We ran r2SCAN+rVV10 with HSE06 band edges on Ti_i in hexagonal boron nitride (growth conditions chosen to minimise the dopant's formation energy, Ti chemical potential -1.98 eV referenced to the element) (remark: a lower state may be missing; an unsure finite-size correction; not checked against measurements) and found that its defect formation energy at the valence band maximum (q = +3) is 0.59 eV and its defect formation energy at the valence band maximum (q = +2) is 0.18 eV.
We ran transition-state theory with Eckart tunneling on r2SCAN-D4//ωB97X-D3(BJ) on the gas-phase ligand exchange Ni(acac)2 + BH3 → NiH(acac) + BH2OC(CH3)(CHC(CH3)(O)) (acac: acetylacetonate) (remark: not checked against measurements; a ground state's spin is unsure) and found that its log₁₀[k_∞(100 °C)/(cm³ molec⁻¹ s⁻¹)] is -17.4, its log₁₀[k_∞(200 °C)/(cm³ molec⁻¹ s⁻¹)] is -16.6, its log₁₀[k_∞(300 °C)/(cm³ molec⁻¹ s⁻¹)] is -16.1 and its log₁₀[k_∞(400 °C)/(cm³ molec⁻¹ s⁻¹)] is -15.6.
When aqueous Si–N hydrolysis assisted by H3PO4 at the SiF-NH corner site of a Si4(NH)6 cage cluster model of silicon nitride with the remaining corners capped by H (microsolvated by 3 extra waters, 1 mol/L etchant, associative route) is calculated with ωB97M-V/SMD//B3LYP-D4 (remark: this method missed its lab check), the relative free energy of the product complex (PC) at 25 °C, with the sum of the isolated reactants set to zero is -120.1 kJ/mol.
When the reaction HfCl4 → HfCl4* (between the inhibitors) at a full inhibitor layer of (dimethylamino)trimethylsilane (bound by SiMe3(NMe2) → SiC5H14N* + ½ H2; 2.0 per nm²) on bare W(110) slab (1.48 nm² supercell) is calculated with rev-vdW-DF2//r2SCAN+rVV10 (remark: not checked against measurements; the inhibitors move aside, over an unknown barrier), the adsorbed-product state energy with respect to the isolated reactants is -1.43 eV.
When the decomposition of surface-bound RuO(OH) to surface-bound RuO and OH on aluminum-terminated RuAl(100) is calculated with harmonic transition-state theory on RPBE//rev-vdW-DF2, the log₁₀ of the forward rate constant k_f (s⁻¹) at 200 °C is 5.6, the log₁₀ of the forward rate constant k_f (s⁻¹) at 300 °C is 6.8, the log₁₀ of the forward rate constant k_f (s⁻¹) at 400 °C is 7.7 and the log10 of the reverse rate constant in s⁻¹ at 300 °C, per site at unit coverages is 7.9.
We ran transition-state theory with Eckart tunneling on ωB97M-V//ωB97X-D3(BJ) on the gas-phase addition MoO2(acac)2 + NH3 → MoO(acac)2(NH2)(OH) (acac: acetylacetonate) (remark: not checked against measurements; may be far slower at low pressure) and found that its log10 of the per-collision reaction probability at 100 °C in the high-pressure limit is -23.7, its log10 of the per-collision reaction probability at 200 °C in the high-pressure limit is -19.9, its log10 of the per-collision reaction probability at 300 °C in the high-pressure limit is -17.3 and its log10 of the per-collision reaction probability at 400 °C in the high-pressure limit is -15.4.
When the band of the symmetric C-H stretch of CH3 bonded to N (4 modes per cell) at the reacting site before the step O-H* + O-Hf(C5H5)(NMe2)2* → (O)2Hf(C5H5)(NMe2)* + HNMe2 (earlier: HfCp(NMe2)3 binds at O-H and loses NMe2 as HNMe2) on a-SiO2 (4.1 OH/nm²) (cell area 1.5 nm²) is calculated with r2SCAN+rVV10 (remark: such values missed their lab check in r2SCAN+rVV10; one small patch, and a learned potential made the glass), the intensity-weighted harmonic frequency ΣI_iω_i/ΣI_i is 2949 1/cm, the anharmonic frequency (Morse estimate) is 2811 1/cm and the harmonic wavenumber after deuteration (H → D) is 2119 1/cm.
When interstitial C at the 1/2⟨110⟩ 60° dislocation in Cu (space group Fm-3m) (Burgers vector 1/2⟨110⟩, line along ⟨110⟩, glide plane (111), one defect per 7.6 Å of line) is calculated with PBEsol, the shortest interatomic distance to C at the core is 1.9 Å, the Löwdin atomic charge of C at the dislocation core is -1.39 e, the distance from the dislocation core center to the most stable site is 3.3 Å and the Voronoi excess volume of its most favourable core site before segregation is 4.4 %.
When the reaction CH3CH2CH3* → CH3CH2CH2* + H* on Al/Rh-terminated RhAl(110) is calculated with harmonic transition-state theory on rev-vdW-DF2 (remark: this method missed its lab check on barriers), the log₁₀ of the forward rate constant k_f (s⁻¹) at 200 °C is 4.6, the log₁₀ of the forward rate constant k_f (s⁻¹) at 300 °C is 5.9, the log₁₀ of the forward rate constant k_f (s⁻¹) at 400 °C is 6.8, the log10 of the reverse rate constant in s⁻¹ at 300 °C, per site at unit coverages is 8.3 and the log10 γ at 300 °C, γ = reaction probability per gas-surface collision is -6.2.
When an isolated pair of neutral Xe and Tl atoms (lowest electronic state found, spin-unrestricted) is calculated with scalar-relativistic MP2 (remark: unlike r2SCAN's), the 2M_S at R = 0.6 Å is 1.
We ran r2SCAN on Ti solute at the Σ9(221)[1-10] STGB in fcc Rh (Γ = 1/0.87 atoms/nm²) (remark: this method missed its lab check) and found that its ΔE_seg for the most stable segregation site, bulk Rh substitutional reference (negative = attractive) is -0.18 eV.
We ran HSE06 ΔSCF on r2SCAN+rVV10 geometries on a Si atom (in C6H15O3Si; bonded to H and 3 O) of reacted Si(OEt)4 (split into C6H15O3Si (on Si) and C2H5O (on Si)) on bare Si(100), with buckled dimers (p(2×2)) (coverage 0.85 per nm²) (remark: its lab check passed, but had no case like this; other products may be lower) and found that its Si 2p3/2 core ionization energy (relative to the vacuum level of the surface with no adsorbate, calibrated using one experimental peak) is 108.21 eV and its Si 2p3/2 binding energy shift relative to the substrate peak is 3.92 eV.
We ran r2SCAN on an O atom (bonded to 4 In; 2.66 Å from the defect) (the lower in coupling of 2 such) at an O vacancy holding one H (charge -1; as H on metal; the missing O was bonded to 4 In; nearest metals In at 1.7 Å, In at 1.9 Å, In at 2.2 Å, In at 3.1 Å and In at 3.7 Å) in amorphous In-Ga-Zn-O (In:Ga:Zn = 10:1:1) (remark: such values missed their lab check; a learned potential made the glass; it may ionize in a larger cell; metals trap two of the electrons, and in HSE06 such forms are almost never as stable as charge +1; the sign means little, as η is near 1) and found that its C_Q(¹⁷O) is 1.87 MHz and its asymmetry η_Q of the quadrupole coupling tensor is 0.96.
We ran rev-vdW-DF2//r2SCAN+rVV10 on HBr on the unhydroxylated, clean rutile SnO2(110) slab (coverage 0.78 per nm², reacted: split into Br (on Sn) and H (on O), 1 Br-H bond opened) (remark: not checked against measurements; depends on the slab's thickness) and found that its adsorption energy of the reacted state relative to the gas-phase molecule (negative if exothermic) is -2.26 eV.
We ran HSE06 on r2SCAN geometries on an O atom (bonded to 2 In, 1 Ga and 1 Zn; 3.23 Å from the defect) at an O vacancy (charge +2; the missing O was bonded to 3 In; nearest metals In at 2.3 Å, In at 2.6 Å, In at 2.7 Å, Ga at 2.8 Å and Ga at 3.1 Å) in InGaZnO4 quenched into the amorphous state at 3 K ps⁻¹ (remark: such values missed their lab check; a learned potential made the glass) and found that its C_Q(¹⁷O) is 2.89 MHz.
When a single F-for-Mo substitution 1.2 Å deep in the Si-terminated (10-11) slab of hexagonal MoSi2 (fluorine relaxes away from the ideal site) is calculated with r2SCAN+rVV10 on rescaled rev-vdW-DF2 geometries (remark: the same calculation in rev-vdW-DF2 missed its lab check on pure metals; metastable, as the impurity lies lower away from the site), the energy to replace one molybdenum atom with fluorine, referred to gaseous HF less half a molecule of H2 and to solid molybdenum is 1.61 eV and the ΔE_seg (this site minus the equivalent site at 4.6 Å depth) is -2.22 eV.